First-principles data

Compound & Space group & System & Functional & Remark & Result \\
\hline
PtSeTe & No. 11 & P-on-Te substitution (P_Te), with 25% phosphorus & GGA-PBEsol & - & cell parameter a 4.927 Å; b-axis length 3.854 Å; c lattice constant 6.664 Å; mean distance between the dopant and its 3 nearest neighbours 2.419 Å; per-atom volume change ΔV/V0 -4.580 % \\
CaPb2SnTe4 & No. 10 & - & mBEEF & - & computed energy band gap 0.6 eV \\
BeZn2Se3 & No. 156 & - & HSE & - & c44 30.38 GPa; Poisson's ratio (Hill) 0.282; vL (polycrystal) 4.771 km s⁻¹; transverse wave speed cT in a polycrystalline solid 2.629 km s⁻¹; Debye temperature from elastic wave velocities 315.6 K \\
Cu2Ag2Al3 & No. 1 & - & PET-MAD-S 1.6 (machine-learned potential) & - & formation energy per atom 0.0 eV/atom \\
tetragonal CuHg$_{2}$BSe$_{4}$ & #82 & Zn-for-B substitution, 1 out of 5 & HSE & - & computed maximum gap around the Fermi energy 0.720 eV; computed HOMO-LUMO gap 0.000 eV \\
HfSn3S2Se6 & Pm & I substituting for S (next to 1 Hf and 2 Sn), 1 in 4 & r2SCAN+D3(BJ) & - & cell parameter a 6.653 Å; b-axis length 3.788 Å; c lattice constant 12.59 Å; mean distance between the dopant and its 3 nearest neighbours 3.029 Å; per-atom volume change ΔV/V0 3.939 % \\
Ga2SiSe & No. 122 & (110) facet, d_slab = 8.0 Å & HSE & - & IP 5.4 eV \\
CrRh2Te4 & No. 12 & - & r²SCAN & - & computed energy band gap 0.0 eV \\
Hg2Zn2S3Se & No. 8 & (010) facet, d_slab = 8.0 Å & SevenNet-0 (machine-learned potential) & - & surface energy 0.2 J/m2 \\
Mn6GeSi & P4/mmm & neutral Ge-on-Mn antisite (next to 8 Mn and 4 Si), 32-atom cell, from the pure elements & PET-OMat-S (machine-learned potential) & - & E_f 0.6 eV \\
Y8SnSb3Te4 & No. 166 & - & r2SCAN+SOC & - & density of states N(E) averaged over approximately EF ± 0.4 eV 0.335 states/eV per atom \\
Zr2TiPd2Ni2As4 & No. 1 & neutral interstitial Ni (Ni_i), relative to the pure elements, supercell of 33 atoms & SCAN+rVV10 & doubtful: it includes the strain energy of another functional's geometry & E_f 0.1 eV \\